Simulation summary

| Compound | Symmetry | System | Functional | Remark | Result |
|---|---|---|---|---|---|
| wurtzite AlN | P63mc | C incorporated on the N sublattice, charge +2, spin 1/2, about Cs symmetry, nucleus: Al with 3 N at 1.84 to 1.89 Å and 1 C at 2.30 Å, 2.3 Å from the atom with the most spin, mean of 2 alike | DD-PBE0 on HSE06 geometries | this charge is never the stable one; the ground state is unsure; the isotropic part lacks core polarization | isotropic hyperfine parameter a for ²⁷Al 25.5 MHz; b(²⁷Al) = (A∥ − A_iso)/2 8.32 MHz |
| nitrogen substituting for oxygen in amorphous indium gallium zinc oxide (In:Ga:Zn = 1:1:2) | - | nearest neighbors of the original O atom: In (2.04 Å), Zn (2.07 Å), Zn (2.10 Å), In (2.17 Å) | HSE06 (relaxed in HSE06) | a learned potential made the glass; not checked against measurements, and a related check on crystals missed; one site in one model | ΔE_rxn of O vacancy filling (½N2 reference, charge 0 → -1, EF = EC, negative when favored) 0.88 eV; ΔE_rxn of O vacancy filling (½N2 reference, charge +2 → -1, EF = EC, negative when favored) -0.52 eV |
| Ir(111), with a quarter layer of O in fcc hollows (2×2) | - | surface Ir atom (bonded to 9 Ir, and to C of the adsorbate; 1.1 Å below the adsorbate-free surface's top heavy atom) beside intact adsorbed Pt(MeCp)Me3, coverage 0.98 per nm² | PBEsol ΔSCF on r2SCAN+rVV10 geometries | its lab check passed, but had no case like this | binding energy of the Ir 4f7/2 photoemission line (zero at the Fermi level, calibrated using one measured line) 60.35 eV; EB(Ir 4f7/2) − EB(substrate Ir 4f7/2) -0.46 eV |
| (2×1) Si(100) with F on every dimer atom, one each | - | etch step (*Ge)(*Si)(*SiF)SiF + HF(g) → (*Ge)(*Si)SiF2 + *SiHF (HF breaking the Si-Si dimer bond; Ge in place of one of the site's Si neighbours), surface unit cell of 1.18 nm² | RPBE//r2SCAN+rVV10 | r2SCAN+rVV10 missed its lab check on barriers | forward activation barrier starting from the adsorbed reactant 1.50 eV; transition-state energy relative to the separated reactants 1.50 eV; reverse reaction barrier 2.41 eV |
| gas-phase reaction NiCl2(NH2Me) → NiCl2 + MeNH2 | - | - | a collision-limit estimate on ωB97M-V//PBE0-D3(BJ) | not checked against measurements | upper-bound log10 k(p→∞) at 200 °C, with k in s⁻¹ 2.5; upper-bound log10 k(p→∞) at 300 °C, with k in s⁻¹ 5.0; upper-bound log10 k(p→∞) at 400 °C, with k in s⁻¹ 6.7 |
| ordinary-density a-SiO2 constructed with a bond-switching algorithm | - | one H2 molecule, most stable site in a single supercell, center 3.09 Å from the nearest unperturbed host atom, shortest guest–host distance d(H–O) = 2.74 Å, static | r2SCAN+rVV10 | the glass is a bond-switching model | total Bader charge of the molecule 0.01 e; guest molecule bond length 0.746 Å; maximum displacement d_max of any glass atom 0.04 Å; deformation energy of the glass 0.00 eV |
| monoclinic ZrO2(-111) hydroxylated to 4.5 bridged OH groups/nm² | - | C atom (bonded to 2 C and N) of intact adsorbed aniline, surface concentration Γ = 0.75 nm⁻² | HSE06 ΔSCF on r2SCAN+rVV10 geometries | not checked against measurements; a bond of the surface opens | ΔEB(C 1s) relative to C bound to N and 2 C in aniline(g) -0.74 eV |
| W | Im-3m | self-supporting film (orientation (110), thickness 2.24 nm), 10 atomic layers thick, [1-1-1] transport at 300 K, states projected onto atom-centered spheres | DFT-r2SCAN | - | layer-resolved ballistic conductance fraction (layer 1 from the top) 17.5 %; layer-resolved ballistic conductance fraction (layer 2 from the top) 8.2 %; layer-resolved ballistic conductance fraction (layer 3 from the top) 8.7 %; layer-resolved ballistic conductance fraction (layer 4 from the top) 8.0 %; layer-resolved ballistic conductance fraction (layer 5 from the top) 7.6 % |
| W_Ga + H near the interface of amorphous Al2O3 on amorphous InGaZnO4 | - | in the amorphous InGaZnO4, 6.7 Å away from interface 1 | HISS | one site in one model; shallow levels aren't counted; includes a wider rearrangement of the stack | stable charge q between the valence and conduction band edges of a-InGaZnO4 4 e |
| Rh(C2H4)2 adsorbed on Rh(211) | - | - | optB88-vdW//rev-vdW-DF2 | the same calculation in rev-vdW-DF2 missed its lab check; a pose with a barely broken bond is lower; some starts fell apart, so it may be short-lived | formation energy w.r.t. Rh(s) + CH4(g) + H2(g) 2.29 eV |
| surface reaction CH2CCHCCH2(ads) + O(ads) → CH2CCHCCH(ads) + OH(ads) on Mo(111) | - | - | r2SCAN+rVV10//rev-vdW-DF2 | not checked against measurements | ΔE_rxn (species adsorbed separately) 0.15 eV |
| HCO* → CH* + O* on Al/Ni-terminated NiAl(110) | - | - | optB88-vdW//rev-vdW-DF2 | the same calculation in rev-vdW-DF2 missed its lab check | energy barrier for the surface reaction from the adsorbed initial state 0.59 eV |
| LaLuO3 crystallized in a perovskite lattice | - | film orientation: (001), biaxial strain: +3%, SG: P21/m | DD-PBE0 on r2SCAN+rVV10 geometries | not checked against measurements; 4f levels left out | calculated band-gap energy 6.81 eV |
| tetragonal (P42/nmc) Hf0.5Zr0.5O2 with Ni on 6.25% of the cation sites and compensating vacancies on 3.12% of the O sites | - | stress-free, one quasi-random Hf15Zr15Ni2O62 cell | r2SCAN+rVV10 | - | ECN(Ni) 4.9; mean bond distance of Ni to its bonded neighbours 2.037 Å; ECN(Hf) 6.5; mean bond distance of Hf to its bonded neighbours 2.125 Å; ECN(Zr) 6.8; mean bond distance of Zr to its bonded neighbours 2.156 Å |
| the gas-phase reaction GeF4(SMe2) → GeF4 + Me2S | - | - | a collision-limit estimate on r2SCAN-D4//PBE0-D3(BJ) | not checked against measurements | upper-bound log10 k(p→∞) at 200 °C, with k in s⁻¹ 11.6; upper-bound log10 k(p→∞) at 300 °C, with k in s⁻¹ 12.6 |
| monoclinic HfO2(-111) hydroxylated to 2.3 bridged and 2.3 terminal OH groups/nm² | - | C atom (in C2H7OSi; bonded to 3 H and Si; one of 2 alike) of the adsorbed product of the step O-SiMe2(NMe2)* + H2O → O-SiMe2(OH)* + HNMe2 (earlier: SiMe2(NMe2)2 binds at O-H and loses NMe2 as HNMe2), surface concentration Γ = 0.76 nm⁻² | r2SCAN ΔSCF on r2SCAN+rVV10 geometries | its lab check passed, but had no case like this; the product may have lower forms | C 1s XPS binding energy referred to the vacuum level of the surface before adsorption and calibrated to a single measured peak 289.31 eV |
| N in place of one Zr atom 1.1 Å below the Si-terminated ZrSi2(021) surface | - | axes c < a < b, N relaxes off the site | rev-vdW-DF2 | this method missed its lab check on pure metals; metastable, as a structure with a displaced host atom lies lower | ΔE for host + NH3(g) → host with N in place of one Zr + 3/2 H2(g) + Zr(s) 3.25 eV; impurity segregation energy, E(this site) − E(same site type 4.6 Å deep) -1.17 eV |
| a vacancy of O at the 180° domain wall on (100) in polar orthorhombic (Pca21) Hf0.5Zr0.5O2 | - | with the tetragonal pattern reversed and the polar layers in register, cations ordered in planes that alternate along c, charge +2, defect at (0.25, 0.75, 0.25) of the non-polar parent's cell, 3-fold O site, one defect per 51 Å² of wall | r2SCAN on r2SCAN+rVV10 geometries | not checked against measurements; uncorrected for its images' field, which can attract the wall | energy difference between the two domains (absolute value) 0.010 eV |
| amorphous Al2O3/amorphous In3GaZn2O8 heterostructure | - | O atom (bonded to 1 H at 1.00 Å and 2 Al at 1.80 to 1.83 Å; bonded to the added H; 2.0 Å into the amorphous Al2O3 from the interface) at an O vacancy with added 2 H (charge +4; 0.3 Å into the amorphous In3GaZn2O8 from the interface) in a stack | DFT-HSE06 | one small model of the interface; includes a wider rearrangement of the stack; the passivant doesn't stay bonded at the defect; a lower structure may be missing | ground-state IAO charge of O -0.79 e |
| carbon-doped oxide (SiCOH) with two CH3 for every three Si (amorphous Si27C18O45H54 model) | - | reaction Si-O + H2S → Si-SH + H-O of one molecule with one Si-O bond, for one representative 1.63 Å Si–O bond, attacked Si coordinated by 3 O and 1 C, leaving O by 2 Si, Si–O–Si angle 148° | r2SCAN+rVV10 | this method missed its lab check on reaction energies; the glass is a bond-switching model | net reaction energy E_rxn (reference: molecule in vacuum and empty glass matrix, negative values favorable) 0.71 eV |
| exit-channel complex of the protolysis Rh(CH2CHCH2)(CO)2(g) + HI(g) → RhI(CO)2(g) + CH3CHCH2(g) | - | spin singlet | PW6B95-D3(BJ)//ωB97X-D3(BJ) | not checked against measurements | relative enthalpy at 298 K (vs. separated reactants) -117.3 kJ/mol |
| amorphous In-Ga oxide (In:Ga = 1:1) | - | O atom (bonded to 1 In and 2 Ga; 2.91 Å from the defect) at an O vacancy holding one H (charge -1; as H on metal; the missing O was bonded to 2 In and 1 Ga; nearest metals In at 1.8 Å, In at 2.1 Å, Ga at 2.1 Å, In at 3.7 Å and Ga at 3.7 Å) | LAK on r2SCAN geometries | such values missed their lab check; a learned potential made the glass; metals trap two of the electrons, and in HSE06 such forms are almost never as stable as charge +1 | nuclear quadrupole coupling constant C_Q of ¹⁷O 3.98 MHz |
| Ge(111), with one H on each top Ge atom | - | etch step (*Ge)3GeH + HCl(g) → (*Ge)2GeHCl + *GeH (HCl breaking the Ge-Ge back bond), 1.25 nm² cell | HSE06-D3(BJ)//r2SCAN+rVV10 with a ωB97M-V cluster correction | r2SCAN+rVV10 missed its lab check on barriers | E(TS) − E(adsorbed reactants) 1.99 eV; transition-state energy relative to the separated reactants 1.85 eV; Ea,rev 1.52 eV; overall reaction barrier, taken as the greatest climb from any state to one after it 1.99 eV |
| vapor-phase oxidative addition (OA) step Rh(CH2CHCH2)(CO)2 + HI → RhH(CH2CHCH2)I(CO)2 | - | - | r2SCAN-D4//ωB97X-D3(BJ) | the same calculation in ωB97M-V missed its lab check on activation energies; part of the path wasn't followed, so the barrier may be higher | activation enthalpy at 298 K relative to the separated reactants on the singlet surface -20.6 kJ/mol |